| Crystal | Space group | Case | Theory | Unpaired electron number in the q = +3 state | Unpaired electron number in the q = +2 state | Unpaired electron number in the q = +1 state | Unpaired electron number in the q = 0 state | Unpaired electron number in the q = -1 state |
|---|---|---|---|---|---|---|---|---|
| Ag2Ta4O11 | R-3c | nitrogen incorporated on the oxygen sublattice (NO), site 36f at 0.03 0.28 0.53 | r2SCAN with HSE06 band edges | 0.00 | 1 | 2 | 1 | 0.00 |